Calculations on thermal-mode ALD of NbSi2, step 1 NbCl5, step 2 SiH3N(CH3)2, on the Si-terminated NbSi2(10-12) growth surface (doses: 10 Pa for 2 s then 100 Pa for 10 s, with 5 s purges) with a mean-field microkinetic model on RPBE//rev-vdW-DF2 (worse than guessing on published processes) (remark: this model missed its lab check; some by-products' volatility is assumed; saturation is unsure, as dense layers rebuild the surface; self-limited growth; the amount may depend on the film's assumed reach) yield a net Nb growth per cycle (400 °C) of 4.4 atoms/nm² and a net Si growth per cycle (400 °C) of 8.8 atoms/nm².